| Crystal | Case | Method | Remark | Standard deviation among samples of the formation energy at the energetically most favorable site, charge +2 [eV] | Standard deviation among samples of the formation energy at the energetically most favorable site, charge 0 [eV] |
|---|---|---|---|---|---|
| O-vacancy defect in a-In-Ga-Zn-O of metal composition In:Ga:Zn = 4:1:1 (atomic) | EF − E_CBM = 0, Δμ = 0 with respect to ½O₂ | DD-PBE0 | a learned potential made the glass; not checked against measurements | 0.35 | 0.15 |
| missing oxygen atom in amorphous In-Zn oxide with an In-to-Zn atomic ratio of 2:1 | EF − E_CBM = 0, Δμ = 0 with respect to ½O₂ | HSE06 | a learned potential made the glass; not checked against measurements | 0.18 | 0.18 |